Simulation summary

crystal & symmetry & case & method & remark & result \\
\hline
Zr₃CN & R3m, No. 160 & neutral missing Zr atom (VZr) (next to 3 C and 3 N), simulation box of 35 atoms & r²SCAN & - & mean radial displacement of the defect's first coordination shell (positive outward) 0.142 angstrom; maximum change in position of a host atom 0.148 angstrom \\
ZnHg₂Cd₂S₅ & I4̄m2, No. 119 & - & SevenNet-l3i5+D3(BJ) (machine-learned potential) & - & lowest ω_opt(Γ) (< 0 if imaginary) 25.01 cm-1 \\
ZrSnS₃ (010) surface & Pnma, No. 62 & 5.5 Å thick film & HSE & - & surface formation energy 0.51 J/m^2 \\
NiCo₂Fe₂ (112̄0) surface & R3m, No. 160 & 6.2 Å thick film & GGA-PBEsol & - & surface formation energy 2.76 J/m^2 \\
SrPdF6 & R-3m & - & r2SCAN+rVV10 & - & mean atomic volume 12.8 Å³ per atom \\
CaSrBa₂S₄ & P2/m, No. 10 & - & GGA-PBEsol & - & formation energy per atom -2.16 eV/atom \\
Ir₂TaTi (110) surface & P4/mmm, No. 123 & 10.2 Å thick film & LDA & - & work function φ 4.76 eV \\
MoRb₂O₂S₂ & C2/c, No. 15 & - & HSE & - & a 11.91 angstrom; b 7.352 angstrom; unit cell dimension c 10.35 angstrom \\
chalcopyrite AlAgS₂ & - & Hg incorporated on the Ag sublattice (HgAg), 1/8 substitution & PET-OMAD-S (machine-learned potential) & - & energy of substitution 0.84 eV \\
Ag₂BaSiS₂Te₂ & C2, No. 5 & - & r²SCAN & - & a 9.763 angstrom; b 8.390 angstrom; unit cell dimension c 7.184 angstrom; theoretical density 5.244 g/cc; mean NN distance 2.506 angstrom; cell angle beta (conventional cell) 131.1 ° \\
CuRh & I4₁/amd, No. 141 & - & r²SCAN & - & formation energy per atom 0.06 eV/atom \\
GaAlBAs3 & Imm2 & (100) surface, 5.6 Å film & HISS & doubtful: it includes the strain energy of another functional's geometry & surface formation energy 0.94 J/m^2 \\
InTe & R-3m & sheet, 1 layer & vdW-DF2 & - & electron affinity 4.99 eV \\
Mo₃WS₄Te₄ & Pmm2, No. 25 & neutral Mo on the Te site (MoTe) (next to 3 Mo), simulation box of 24 atoms & r2SCAN+rVV10 & - & net spin magnetisation per cell 2 Bohr magnetons; largest local spin magnetic moment μ_spin 1.738 Bohr magnetons \\
Ag2Cr2TiSe6 & P-31m & (10-10) surface, 10.8 Å film & HSEsol & - & largest local spin magnetic moment μ_spin 3.164 Bohr magnetons \\
AlIn₂Zr₃ & P4/mmm, No. 123 & neutral Al on the Zr site (AlZr) (next to 8 In and 4 Zr), 24-atom host supercell, chemical potentials taken from the elemental phases & HSE & doubtful: it includes the strain energy of another functional's geometry & defect formation energy 0.59 eV \\
Cu3Au-type Ni₃Pt & - & Cu incorporated on the Pt sublattice (CuPt), 1/8 substitution & r²SCAN & doubtful: the cells may be in different spin or electronic states, so their differences needn't come from the stated change & electronic density of states near the Fermi level (within about 0.4 eV) 1.043 states/eV per atom; spin polarization near the Fermi level -68.59 %; net spin magnetisation per cell 21.94 Bohr magnetons; largest local spin magnetic moment μ_spin 0.862 Bohr magnetons \\
Gd₂B₃C₂ (010) surface & Cmmm, No. 65 & 20.5 Å thick film & GGA-PBEsol & - & mean NN distance 1.766 angstrom; film thickness (nucleus to nucleus) 19.35 angstrom; minimum interatomic distance 1.419 angstrom \\
RhTi₂ (110) surface & I4/mmm, No. 139 & 8.6 Å thick film & r2SCAN+D3(BJ)-ATM & - & electronic density of states near the Fermi level (within about 0.2 eV) 1.068 states/eV per atom \\
Ag₃AuSc₂ & P4mm, No. 99 & Pb incorporated on the Ag sublattice (PbAg) (next to 5 Ag and 5 Sc), 1/12 substitution & AM05 & - & electronic density of states near the Fermi level (within about 0.4 eV) 0.348 states/eV per atom \\
ZnPbTe₂ & P3m1, No. 156 & nanosheet, 1 layer thick & r²SCAN & doubtful & electron affinity 4.13 eV \\
Sn₂Ir₂Zn (101̄0) surface & P3̄m1, No. 164 & 11.3 Å thick film & HSE & - & electronic density of states near the Fermi level (within about 0.2 eV) 0.346 states/eV per atom \\
PdCaSeO₆ & P312, No. 149 & - & MACE-MPA-0 (machine-learned potential) & - & lowest ω_opt(Γ) (< 0 if imaginary) 160.0 cm-1 \\
Ir₄Y₂Ge₃Si & P4̄m2, No. 115 & neutral missing Si atom (VSi), 40-atom host supercell, chemical potentials taken from the elemental phases & HSE & doubtful: it includes the strain energy of another functional's geometry & defect formation energy 2.45 eV \\